DFT results

Calculations on a N dopant on an O site (NO) in cubic yttrium(III) oxide (net magnetization 1 μB (q = +4), 2 μB (q = +3), metastable geometry for q = +3) with HISS (remark: it has rearranged away from the named sites; one charge is never the lowest (negative U); a lower electronic state was found; the host also self-traps holes; such barriers missed their lab check, and real ones can be far lower) yield a classical capture barrier from the configuration-coordinate curves (hole capture at charge +3) of 1.37 eV and a Marcus capture barrier (hole capture at charge +3) of 1.17 eV.
With HSE, we obtain for a Ge dopant on a Hf site (GeHf) in HZO (HfZrO4) (No. 7) (net spin moment: 0 μB for charge 0, 1 μB for charge -1) (remark: one charge is never the lowest (negative U); one vibration describes it poorly; from an extrapolated curve; such barriers missed their lab check, and real ones can be far lower) a classical capture barrier from the configuration-coordinate curves (electron capture at charge 0) of 0.04 eV and a Marcus capture barrier (electron capture at charge 0) of 0.02 eV.
With HSE, we obtain for the In-In pair (InSi–InSi) in silicon (Si) (net spin moment: 0 μB for charge 0, 1 μB for charge -1) (remark: from an extrapolated curve; such barriers missed their lab check, and real ones can be far lower) a classical capture barrier from the configuration-coordinate curves (electron capture at charge 0) of 0.02 eV.
With HISS, we obtain for a hafnium–oxygen divacancy (VHf–VO) in m-hafnium dioxide (oxygen site having 3 hafnium neighbours, mean distance 2.08 Å, excess of spin-up over spin-down worth 1 μB at charge +1 and 0 μB at charge 0) (remark: the host also self-traps holes; from an extrapolated curve; such barriers missed their lab check, and real ones can be far lower) a classical capture barrier from the configuration-coordinate curves (hole capture at charge 0) of 0.01 eV.
Calculations on the N-vacancy pair (NO–VO) in β-gallia (No. 12) (O sites: CN = 4 to Ga, d_avg = 2.01 Å, and CN = 3 to Ga, d_avg = 1.87 Å, M = 0 μB (q = +3), 1 μB (q = +2)) with HISS (remark: a lower electronic state was found; the pair isn't bound at some charges; the host also self-traps holes; such barriers missed their lab check, and real ones can be far lower) yield a classical capture barrier from the configuration-coordinate curves (hole capture at charge +2) of 0.34 eV.
With HSE, we obtain for the C-H pair (C(O)–H(i)) in corundum (aluminium oxide) (net spin moment: 0 μB for charge +1, 1 μB for charge 0) (remark: a lower electronic state was found; one vibration describes it poorly; such barriers missed their lab check, and real ones can be far lower) a classical capture barrier from the configuration-coordinate curves (hole capture at charge 0) of 0.22 eV.
Calculations on Na on Al's site in wurtzite AlN (P63mc) (net spin 3 μB at charge +1 and 2 μB at charge 0) with HSE (remark: the spin is unsure; such barriers missed their lab check, and real ones can be far lower) yield a classical capture barrier from the configuration-coordinate curves (hole capture at charge 0) of 0.06 eV and a Marcus capture barrier (hole capture at charge 0) of 0.05 eV.
Calculations on a P dopant on a Se site (PSe) in zinc(II) selenide (ZnSe) (net spin moment: 1 μB for charge 0, 0 μB for charge -1) with DD-r²SCAN (remark: such barriers missed their lab check, and real ones can be far lower) yield a classical capture barrier from the configuration-coordinate curves (electron capture at charge 0) of 1.16 eV.
Calculations on the C-F pair (CSi–FO) in alpha-quartz silicon dioxide (net magnetization 0 μB (q = +1), 1 μB (q = 0), metastable geometry for q = +1) with DD-r²SCAN (remark: it has rearranged away from the named sites; such barriers missed their lab check, and real ones can be far lower) yield a classical capture barrier from the configuration-coordinate curves (hole capture at charge 0) of 1.82 eV and a Marcus capture barrier (hole capture at charge 0) of 1.67 eV.
With HISS, we obtain for Cl on C's site next to interstitial F in 4H-SiC (P63mc) (on the hexagonal site of C, net spin 0 μB at charge 0 and 1 μB at charge -1, in a metastable form at charge 0) (remark: a lower electronic state was found; such barriers missed their lab check, and real ones can be far lower) a classical capture barrier from the configuration-coordinate curves (electron capture at charge 0) of 0.02 eV and a Marcus capture barrier (electron capture at charge 0) of 0.02 eV.
Calculations on Al on Ga's site next to Li on Zn's site in InGaZnO4 (P2/m) (with its cations ordered, net spin 1 μB at charge 0 and 0 μB at charge -1) with HSE (remark: the pair isn't bound at some charges; the carrier changes its orbital on the way; such barriers missed their lab check, and real ones can be far lower) yield a classical capture barrier from the configuration-coordinate curves (electron capture at charge 0) of 0.31 eV.
Calculations on a Ni dopant on a Ti site (NiTi) in anatase titania (No. 141) (net spin moment: 1 μB for charge +1, 0 μB for charge 0) with HSE (remark: the same atoms are lower as another defect; a lower electronic state was found; such barriers missed their lab check, and real ones can be far lower) yield a classical capture barrier from the configuration-coordinate curves (electron capture at charge +1) of 0.55 eV.
With HSE, we obtain for the Mg-vacancy pair (MgIn–VIn) in bixbyite indium sesquioxide (first In site 6-coordinate by O, mean 2.18 Å, second In site 6-coordinate by O, mean 2.19 Å, spin-only moments 0 μB (charge -2) and 1 μB (charge -3), charge -2 in a higher-lying local minimum) (remark: one charge is never the lowest (negative U); a lower electronic state was found; the pair isn't bound at some charges; one vibration describes it poorly; such barriers missed their lab check, and real ones can be far lower) a classical capture barrier from the configuration-coordinate curves (electron capture at charge -2) of 1.21 eV.
With DD-r²SCAN, we obtain for an Ag dopant on a Sn site (AgSn) in tetragonal rutile stannic oxide (net spin moment: 0 μB for charge +1, 1 μB for charge 0) (remark: a lower electronic state was found; from an extrapolated curve; such barriers missed their lab check, and real ones can be far lower) a classical capture barrier from the configuration-coordinate curves (electron capture at charge +1) of 1.10 eV.
With DD-r²SCAN, we obtain for the Cd-Mg pair (CdGa–MgGa) in gallium(III) nitride (GaN) (net spin moment: 1 μB for charge -1, 0 μB for charge -2) (remark: the pair isn't bound at some charges; such barriers missed their lab check, and real ones can be far lower) a classical capture barrier from the configuration-coordinate curves (electron capture at charge -1) of 1.06 eV, a Marcus capture barrier (electron capture at charge -1) of 1.52 eV and a Marcus capture barrier (hole capture at charge -2) of 0.39 eV.
Calculations on the O-O pair (O(i)–O(i)) in β-silicon nitride (No. 176) (net magnetization 0 μB (q = 0), 1 μB (q = -1), metastable geometry for q = 0) with DD-r²SCAN (remark: from an extrapolated curve; such barriers missed their lab check, and real ones can be far lower) yield a classical capture barrier from the configuration-coordinate curves (hole capture at charge -1) of 0.18 eV.
With DD-r²SCAN, we obtain for antisite Ga on the As sublattice (GaAs) in gallium(III) arsenide (GaAs) (net spin moment: 1 μB for charge -1, 0 μB for charge -2) (remark: such barriers missed their lab check, and real ones can be far lower) a classical capture barrier from the configuration-coordinate curves (electron capture at charge -1) of 0.11 eV, a Marcus capture barrier (electron capture at charge -1) of 0.19 eV and a Marcus capture barrier (hole capture at charge -2) of 0.35 eV.
Calculations on antisite Ga on the P sublattice (GaP) in gallium(III) phosphide (GaP) (net spin moment: 2 μB for charge 0, 1 μB for charge -1) with HSE (remark: the spin is unsure; the carrier changes its orbital on the way; from an extrapolated curve; such barriers missed their lab check, and real ones can be far lower) yield a classical capture barrier from the configuration-coordinate curves (electron capture at charge 0) of 0.87 eV and a classical capture barrier from the configuration-coordinate curves (hole capture at charge -1) of 0.44 eV.
With r²SCAN, we obtain for a H interstitial (H(i)) in magnesia (MgO) (net spin moment: 0 μB for charge +1, 1 μB for charge 0) (remark: one charge is never the lowest (negative U); one vibration describes it poorly; such barriers missed their lab check, and real ones can be far lower) a classical capture barrier from the configuration-coordinate curves (hole capture at charge 0) of 0.33 eV.